{"compound": "strontium tin phosphide (Sr5Sn2P6)", "space_group": "Pbam, No. 55", "method": "r2SCAN+rVV10", "rms displacement at 298 K (P, a) [Å]": 0.094, "rms displacement at 298 K (P, b) [Å]": 0.097, "rms displacement at 298 K (P, c) [Å]": 0.094}